rev-vdW-DF2 predicts that the band of the O-H stretch of hydrogen-bonded OH bonded to Si (2 modes per cell) at the reacting site before the step Hf-O-H* + HfCl4 → Hf-O-HfCl3* + HCl (earlier: HfCl4 binds at O-H and loses Cl as HCl, then H2O replaces the grafted group's Cl with OH, releasing HCl (three times)) on α-cristobalite SiO2(101) with 4.9 single silanols per nm² (1.6 nm² cell) (remark: not checked against measurements) has a surface-normal component of the infrared intensity per cell of 440 km/mol.
r2SCAN+rVV10 gives the band of the Si-H stretch of SiH bonded to three Si (2 modes per cell) at the reacting site before the step H* + H* → H2(g) (at the two atoms of one dimer (Si-H and Si-H)) on otherwise uncovered (001) face of silicon in its 2×1 reconstruction (in-plane cell area of 2.4 nm²) (remark: not checked against measurements; this method's intensities are noisy on Si and Ge, and weak ones by twofold or more) a surface-normal component of the infrared intensity per cell of 30 km/mol.